Computed values

With DFT-PBEsol, we obtain for amorphous Ru45W30C25 (melt-quenched) (remark: some light atoms bonded to each other; a learned potential made the glass) a closest C···C contact of 1.47 Å, a minimum C–W interatomic distance of 2.00 Å, a minimum C–Ru interatomic distance of 1.92 Å, a closest W···W contact of 2.58 Å, a minimum W–Ru interatomic distance of 2.27 Å and a closest Ru···Ru contact of 2.42 Å.